Within HSE06, BaB6O4N4 (No. 15) is found to have a computed direct gap Eg^dir of 5.99 eV, a mass density of 3.00 g/cm3 and a signed distance to the hull of all other phases (positive above) of 18 meV/atom.
Ge3P5 (No. 12) (temperature: 300) was studied in HSE06, where its lattice thermal conductivity along the most conductive direction at 300 K from the Boltzmann transport equation with HSE06 equals 48.40 W/m·K, its average isotopically pure lattice thermal conductivity at 300 K (BTE, HSE06) equals 23.88 W/m·K, its fraction of the scattering of heat-carrying phonons arising from four-phonon (4ph) processes in an HSE06 Boltzmann transport calculation at 300 K equals 13.0 %, its phonon mean free path at 50% cumulative lattice thermal conductivity at 300 K (BTE, HSE06) equals 124.2 nm, its κL along a at 300 K (HSE06, BTE) equals 8.85 W/m·K and its κ_lat along the b axis at 300 K from the phonon Boltzmann equation in HSE06 equals 48.40 W/m·K.
mercury phosphide (HgP2) (No. 33) (temperature: 600, bands: hse06, carriers: holes, doping: 19) was studied in AMSET without the carriers' screening of phonons (r²SCAN's bands fitted to HSE06's, with spin-orbit coupling), where its thermoelectric power from AMSET for 10¹⁹ holes/cm³ at 600 K equals 440 μV/K, its maximum p-type power factor at 600 K from AMSET equals 23.1 μW/(cm K²), its AMSET best-axis power factor S²σ at optimal hole doping at 600 K equals 30.1 μW/(cm K²), its p-type power factor anisotropy at 600 K (AMSET, best-axis peak over worst-axis value at the same doping) equals 2.5 and its maximum p-type thermoelectric figure of merit at 600 K (assumed κL) equals 0.83.
the Mn-Fe-Ag compound Mn2FeAg2 (No. 129) was studied in phonons alone in PBEsol, with the spins held in order, at 300 K (remark: relaxed again to a c axis 10% shorter than its try's), where its resistivity due to electron-phonon scattering at 300 K equals 81.88 μΩ-cm and its phonon-limited electron mean free path at 300 K equals 3.3 nm.
gadolinium gallium oxide (Gd4Ga2O9) (No. 14) was studied in r2SCAN, where its shear modulus μ equals 61 GPa and its Young's modulus E equals 155 GPa.
ordered Mg0.875Zn0.125O (No. 225) (temperature: 300) was studied in Boltzmann equation in PET-MAD, on a structure that the potential relaxed and DFT didn't, where its average phonon thermal conductivity at 300 K from Boltzmann transport with an ML potential equals 19.89 W/m·K, its lattice contribution to the thermal conductivity at 300 K, maximum over all directions (Boltzmann transport, machine-learnt potential) equals 19.89 W/m·K, its smallest principal value of the MLIP-based BTE lattice thermal conductivity tensor at 300 K equals 19.89 W/m·K, its MLIP-based Boltzmann-transport lattice thermal conductivity anisotropy (highest/lowest direction) at 300 K equals 1.00, its κL,avg (300 K, isotopically pure, BTE, MLIP) equals 21.12 W/m·K and its average phonon broadening relative to mode frequency at 300 K from the BTE with a machine-learning force field equals 1.09 %.
the SnGe2O6(101) surface (No. 136) was studied in r2SCAN, where its surface energy σ equals 0.96 J/m2.
Within r²SCANh, cesium barium palladium silicide (CsBa2Pd2Si15) (No. 216) is found to have a V/N of 21.4 Å³ per atom.
The (221) face of thorium ruthenium carbide (ThRu3C) (No. 221) was studied in r²SCAN+rVV10, where its E_vac − EF equals 3.97 eV.
NbCuGa2 (P4/mmm) was studied in r2SCAN, where its shear modulus μ equals 85 GPa and its Young's modulus E equals 215 GPa.
Within G0W0@r²SCAN, with spin-orbit coupling where it matters, averaged at 300 K, over all directions, ZrSeS (P3m1) is found to have an average electron effective mass (G0W0) of 0.71 m0.
Within r2SCAN, the (10-17) surface of AgTe3 (R-3m) is found to have an E_vac − EF of 4.71 eV.
strontium tin nitride (Sr6Sn2N) (No. 225) was studied in r2SCAN, where its mass density equals 4.38 g/cm3, its signed distance to the hull of all other phases (positive above) equals -21 meV/atom and its E_coh per atom equals 3.21 eV per atom.
Cu4CdZnSn2S8 (No. 111) was studied in HSE06, where its computed electronic band gap equals 1.24 eV.
Within PBEsol, from the optical spectrum, uranium chromium carbide (U2Cr2C3) (No. 12) (wavelength: 633, thickness: 10) is found to have a Drude plasma energy ħω_p of 2.25 eV.
Within G0W0@r²SCAN (with r²SCAN's spin-orbit coupling added), Mg2GeO4 (Imma) is found to have a computed smallest direct gap from G0W0 with spin-orbit coupling of 6.22 eV and a computed Eg,dir − Eg (G0W0+SOC) of 0.15 eV.
HfTiSi2Te2 (No. 99) was studied in r²SCAN+D4, where its B0 equals 50 GPa.
Within HSE06+D3, platinum hafnium sulfide (PtHf11S24) (No. 162) is found to have a mass density of 6.44 g/cm3 and a signed distance to the hull of all other phases (positive above) of 29 meV/atom.
Within r²SCAN+rVV10, the Nb-Ga compound Nb3Ga2 (No. 127) is found to have a mass density of 8.35 g/cm3, a signed distance to the hull of all other phases (positive above) of -35 meV/atom, an E_coh per atom of 5.71 eV per atom and a N(EF) of 0.36 per eV per atom.
Within r²SCAN+U+rVV10, vanadium fluoride (VF4) (No. 53) is found to have a relative weight of four-phonon processes in the scattering of heat-conducting phonons at 300 K (r2SCAN+U Boltzmann transport) of 21.1 % and a r2SCAN+U BTE phonon MFP at 50% thermal conductivity accumulation at 300 K of 10.9 nm.
Within PBEsol, Fr2SiO3 (C2/m) is found to have a formation energy from the elements of -2.26 eV per atom.
Within AMSET without the carriers' screening of phonons (r²SCAN's bands fitted to HSE06's, with spin-orbit coupling), magnesium cadmium antimonide (MgCd2Sb6) (No. 98) (temperature: 600, bands: hse06, carriers: holes, doping: 19) is found to have a μp at 600 K from AMSET of 30 cm² V⁻¹ s⁻¹, a second-best-axis μp at 600 K computed with AMSET of 29 cm² V⁻¹ s⁻¹, a relative contribution of polar optical phonons to hole scattering in the pure crystal at 600 K of 94 %, a polar optical phonon scattering rate of holes in the pure crystal at 600 K of 77.2 per ps, an AMSET carrier mobility at a p-type doping level of 10¹⁹ cm⁻³ and T = 600 K of 27 cm² V⁻¹ s⁻¹ and an electrical conductivity σ computed with AMSET for 10¹⁹ cm⁻³ hole doping at 600 K of 43 S/cm.
Within r2SCAN, LiY2O3 (Immm) is found to have a shear modulus μ of 100 GPa and a Young's modulus E of 248 GPa.
Ti5CuBi3 (P63/mcm) was studied in r2SCAN, where its B0 equals 113 GPa.